Simulation summary

compound & space group & system & method & result & expt. \\
\hline
Ca1 Si1 Yb1 & F$\bar{4}$3m, cubic & - & HSE & theoretical band gap 0.6 eV & - \\
Hf1 N4 Sc3 & Cmmm, orthorhombic & - & r²SCAN & spin polarisation of the current, negative for the minority spin 0.00 %; lowest plasma frequency of any direction 5.02 eV; highest plasma frequency of any direction 5.23 eV; resistivity times mean free path 16.4 10⁻¹⁶ Ω m²; resistivity times mean free path, along the best axis 16.0 10⁻¹⁶ Ω m²; resistivity times mean free path, along the worst axis 17.3 10⁻¹⁶ Ω m² & - \\
Ge2 Pb1 Te3 & P3m1, trigonal & - & r2SCAN+rVV10 & bulk modulus 37 GPa & - \\
Cu3 Ge1 Nb2 O11 Ta1 & C2/c, monoclinic & - & r²SCAN & shear modulus 65 GPa; Young's modulus 176 GPa & - \\
Y3NiRh2 & Cmcm & - & r²SCAN & resistivity at 300 K of a square wire 8 nm wide in r2SCAN, with any correction for spin-orbit coupling 43.3 μΩ cm; Drude lifetime of the electrons at 300 K in r2SCAN, with any correction for spin-orbit coupling 15.3 fs; phonon-limited resistivity at 77 K by Ziman's formula in r2SCAN, with any correction for spin-orbit coupling 5.61 μΩ cm; plasma energy in r2SCAN, with any correction for spin-orbit coupling 3.33 eV; rise of the phonon-limited resistivity with temperature at 300 K in r2SCAN, with any correction for spin-orbit coupling 0.348 % per K; ratio of the highest to the lowest resistivity by direction in r2SCAN, with any correction for spin-orbit coupling 1.42 & - \\
As1 Li1 Se2 & R$\bar{3}$m, rhombohedral & (10$\bar{1}$4) face & r2SCAN+rVV10 & surface energy 0.3 J/m² & - \\
Nb1 O8 Ta1 Ti2 & P1, triclinic & - & r2SCAN+U, with HSE06's ε∞ & static dielectric constant 24 & - \\
Cd5 Nb3 Zr2 & Amm2, orthorhombic & - & r²SCAN & formation energy 0.0 eV per atom & - \\
Mg2 N2 O1 Ti1 & P$\bar{3}$m1, trigonal & - & r²SCAN & density 4.05 g/cm³; energy above competing phases 4 meV/atom; cohesive energy 5.46 eV/atom & - \\
CaBi2O4 & P-1 & - & r2SCAN with the gap of HSE06, with independent particles & film's extinction coefficient k at 193 nm 1.22; film's refractive index n at 193 nm 2.22 & - \\
MgGa2GeP4 & I-42m & - & r²SCAN & strength of the strongest infrared line 974 km/mol per formula unit; strength per volume of all the infrared lines 16.26 km/mol per Å³; share of the strongest infrared line in the strength of all 35 %; highest vibration at Γ, without the longitudinal shift 405 cm⁻¹ & - \\
Bi8 O28 Ti5 Zr3 & P1, triclinic & - & HSE & volume 14 Å³ per atom & - \\
Al1 B6 Nb2 & P6/mmm, hexagonal & - & r²SCAN & resistivity at 300 K of a square wire 8 nm wide in r2SCAN 25.8 μΩ cm & - \\
Ag2 Ba1 Li1 Mg2 Sb4 Y1 & P2$_{1}$/m, monoclinic & - & r²SCAN & net magnetic moment 0.0 μB per atom & - \\
Al1 Ba2 O5 Y1 & P2$_{1}$/m, monoclinic & - & r²SCAN & volume 16 Å³ per atom & - \\
Mg1 Ni1 O2 & P4/mmm, tetragonal & - & r2SCAN+U, with HSE06's ε∞ & highest vibration at Γ, with the longitudinal shift 663 cm⁻¹ & - \\
V$_{2}$CH & R$\bar{3}$m, rhombohedral & - & r²SCAN & density 5.66 g/cm³; states at Fermi level 0.528 per eV per atom & - \\
Mo4ReSi3 & I4/mcm & (211) surface & r²SCAN & work function 4.7 eV & - \\
Re5 Ti2 W1 & R$\bar{3}$m, rhombohedral & (01$\bar{1}$2) face & r²SCAN & surface energy 3.5 J/m² & - \\
Al2 Be12 Mg3 N12 & P$\bar{3}$1m, trigonal & - & HSE & net magnetic moment 0.0 μB per atom & - \\
Nb2O5 & P21/c & - & r²SCAN & density 5.06 g/cm³; energy above competing phases 36 meV/atom; cohesive energy 6.70 eV/atom & Nb2O5 (phase not stated): density = 4.47 g/cm³ (theoretical (fully dense)), cohesive energy = 6.85 eV per atom (atomization enthalpy at 298 K, from measured heats, thermochemical cycle) \\
Pb3 Ti5 & Cmcm, orthorhombic & - & r²SCAN & largest atomic moment 0.76 μB; magnetisation 0.00 T; size of the spin polarisation at Fermi level 0.00 %; lead of parallel spins over the best other order -28 meV per magnetic atom & - \\
AuCu3-type YIn3 & Pm-3m & - & r2SCAN, with independent particles & film's extinction coefficient k at 365 nm 2.95; film's refractive index n at 365 nm 1.51 & - \\
Ga4 In1 Mg2 & I4/mmm, tetragonal & (301) face & r²SCAN & work function 4.0 eV & - \\